Calculated properties

compound & symmetry & functional & result \\
\hline
Mg2SeBr2 & P-3m1 & r²SCAN+rVV10 & ΔH$_{f}$ -1.61 eV per atom \\
orthorhombic TlLuHgSe$_{3}$ & Cmcm & an optimally tuned hybrid (PBE-based, with a spin-orbit correction) & calculated energy difference ΔE$_{g}$ between the smallest direct and fundamental band gaps using the optimally tuned (OT) hybrid 0.15 eV \\